formula; case; theory; remark; result
clean (0001) facet of Ru; "reaction SiH2(NEt2)2 → SiH(NEt2)2* + H* (SiH2(NEt2)2 = bis(diethylamino)silane) at a full inhibitor layer of aniline (bound by aniline → C6H6N* + ½ H2; 1.9 per nm²), less one molecule per cell,, cell footprint 1.57 nm²"; r²SCAN+rVV10; "not checked against measurements; from a constrained structure, not a true saddle"; E_TS relative to the separated reactants -3.86 eV
dehydrated amorphous SiO2 with 1.4 free OH groups per nm² and strained, exposed Si atoms; "reaction MoCl5 → MoCl4* + Cl* at a full inhibitor layer of butanethiol (bound by BuSH → C4H9S* + H*; 0.7 per nm²), cell footprint 1.45 nm²"; rev-vdW-DF2//r²SCAN+rVV10; "not checked against measurements; one patch of a glass that a learned potential made; the slab has a lower form"; "E_TS relative to the separated reactants 0.16 eV; activation barrier from the adsorbed state 0.89 eV; reaction energy with the products still adsorbed, referenced to the separated reactants -1.04 eV"
amorphous Si3N4 with 4.3×10¹⁴ cm⁻² NH2 and 4.3×10¹⁴ cm⁻² NH; "reaction N-H* + Ru(tmm)(CO)3 → N-Ru(CO)3(tmm·H)* (Ru(tmm)(CO)3 = tricarbonyl(trimethylenemethane)ruthenium) at a full inhibitor layer of acetylacetone (enol) (bound by Hacac + NH2* → C5H7O2* + NH3; 3.4 per nm²), cell footprint 1.16 nm²"; ωB97M-V//r²SCAN+rVV10; "not checked against measurements; from a constrained structure, not a true saddle; its edge-sharing tetrahedra may be unusually reactive; one patch of a glass that a learned potential made; the slab has a lower form"; "E_TS relative to the separated reactants 3.44 eV; activation barrier from the adsorbed state 3.98 eV; ΔE‡ shift of the TS level by the inhibitor (inhibited − uninhibited, best site on each) 2.89 eV"
amorphous Al2O3 with 7.2 OH per nm²; "reaction [C6H6N]* + GaMe3 → Me* + [C6H6N]GaMe2 (GaMe3 = trimethylgallium) at a full inhibitor layer of aniline (bound by aniline + OH* → C6H6N* + H2O; 4.5 per nm²), 1.11 nm² cell"; ωB97M-V//r²SCAN+rVV10; "not checked against measurements; from a constrained structure, not a true saddle; one patch of a glass that a learned potential made; the slab has a lower form"; "E_TS relative to the separated reactants 1.94 eV; activation barrier from the adsorbed state 2.40 eV"
bare TiN(100) surface; "reaction Ru(tmm)(CO)3 → Ru(tmm)(CO)2* + CO* (Ru(tmm)(CO)3 = tricarbonyl(trimethylenemethane)ruthenium) at a full inhibitor layer of hexafluoroacetylacetone (enol) (bound by Hhfac → C5HO2F6* + ½ H2; 2.8 per nm²), cell footprint 1.78 nm²"; r²SCAN+rVV10; "not checked against measurements; from a constrained structure, not a true saddle; its electronic state is in doubt"; "E_TS relative to the separated reactants 3.22 eV; activation barrier from the adsorbed state 3.68 eV; ΔE‡ shift of the TS level by the inhibitor (inhibited − uninhibited, best site on each) 3.99 eV"
a-HfO2 (6.7 OH/nm²); "reaction O-H* + HfCl4 → O-HfCl3* + HCl at a full inhibitor layer of butylamine (bound by BuNH2 + OH* → C4H10N* + H2O; 4.2 per nm²), cell footprint 1.19 nm²"; optB88-vdW//r²SCAN+rVV10; "not checked against measurements; from a constrained structure, not a true saddle; one patch of a glass that a learned potential made; the top may be a constrained point on the way into the layer"; "E_TS relative to the separated reactants -0.32 eV; ΔE‡ shift of the TS level by the inhibitor (inhibited − uninhibited, best site on each) 1.17 eV"
clean (110) facet of Mo; "reaction MoCl5 → MoCl4* + Cl* at a full inhibitor layer of butylphosphonic acid (bound by BuPO3H2 → PC4H10O3* + ½ H2; 5.9 per nm²), cell footprint 1.54 nm²"; rev-vdW-DF2//r²SCAN+rVV10; "not checked against measurements; from a constrained structure, not a true saddle"; E_TS relative to the separated reactants 6.64 eV
a-TiO2 (4.1 OH/nm²); "reaction O-H* + MoO2Cl2 → O-MoO2Cl* + HCl at a full inhibitor layer of butanethiol (bound by BuSH + OH* → C4H9S* + H2O; 2.7 per nm²), less one molecule per cell,, cell footprint 1.46 nm²"; r²SCAN+rVV10; "not checked against measurements; one patch of a glass that a learned potential made"; "E_TS relative to the separated reactants -0.36 eV; activation barrier from the adsorbed state 1.16 eV; ΔE‡ shift of the TS level by the inhibitor (inhibited − uninhibited, best site on each) 0.51 eV; reaction energy with the products still adsorbed, referenced to the separated reactants -0.62 eV; energy of the separated products relative to the separated reactants -0.36 eV"